Simulation summary

* gaseous SnMe3(vinyl)⁺, doublet, cation of: trimethyl(vinyl)tin: ωB97X-D3(BJ) maximum Hirshfeld α − β electron population of any one Me ligand 0.73, Hirshfeld-integrated spin density ρs on the ethenyl group 0.07
* gaseous ZnMe2(NHMe2)⁺, doublet, cation of: (dimethylamine)dimethylzinc: ωB97X-D3(BJ) maximum Hirshfeld α − β electron population of any one Me ligand 0.69, Hirshfeld spin population on the dimethylamine ligand 0.01
* gaseous GaMe2Br⁺, doublet, cation of: bromodimethylgallium: ωB97X-D3(BJ) maximum Hirshfeld α − β electron population of any one Me ligand 0.68, net Hirshfeld spin population at the Br site 0.08
* gaseous GaMe3(NMe3)⁺, doublet, cation of: trimethyl(trimethylamine)gallium: ωB97X-D3(BJ) maximum Hirshfeld α − β electron population of any one Me ligand 0.77, Hirshfeld spin population on the trimethylamine ligand 0.01
* gaseous GeMe2(OH)2⁺, doublet, cation of: dihydroxydimethylgermane: ωB97X-D3(BJ) maximum Hirshfeld α − β electron population of any one Me ligand 0.64, Hirshfeld Nα − Nβ for each hydroxo ligand 0.08
* gaseous AlMe2(O2CH)⁺, doublet, cation of: (formato)dimethylaluminium: ωB97X-D3(BJ) maximum Hirshfeld α − β electron population of any one Me ligand 0.71, Hirshfeld spin population on the formato ligand 0.01